Computed values

## Ta2GaSi (P63/mmc, No. 194)
r2SCAN meta-GGA results
formation energy: -0.06 eV/atom

## Cu8Al3 (C2/m, No. 12)
r2SCAN meta-GGA results
formation energy: -0.20 eV/atom

## CdSn4Se5 (I4/m)
PET-OMAD-S (machine-learned potential) results
formation energy: -0.45 eV/atom

## SrCa2Ni9 (R-3m, No. 166)
DFT (PBEsol) results
formation energy: -0.09 eV/atom

## PdPtAuZn (I4/mmm, No. 139)
vdW-DF2 results
formation energy: -0.30 eV/atom

## Ni3Ir2PtCu9 (Cm, No. 8)
r2SCAN meta-GGA results
remark: doubtful
formation energy: 0.03 eV/atom

## Ca3Y (P4/mmm, No. 123)
optPBE-vdW results
formation energy: 0.08 eV/atom

## Ga3BP4 (Amm2)
DFT-LDA results
formation energy: -0.26 eV/atom